HfRuSi [P$\bar{6}$2m], geometry optimized at the r²SCAN level; r2SCAN + SOC + Boltzmann transport with a constant mean free path (remark: not checked against measurements); relative resistivity change in a transverse magnetic field (orbital effect, averaged over three axes, B times mean free path of 100 T nm): 1.7 %; relative resistivity change in a transverse magnetic field (orbital effect, averaged over three axes, B times mean free path of 1000 T nm): 60 %; ordinary (orbital) longitudinal magnetoresistance averaged over three axes at a field–mean-free-path product of 100 T nm: 0.64 %; ordinary (orbital) longitudinal magnetoresistance averaged over three axes at a field–mean-free-path product of 1000 T nm: 13 %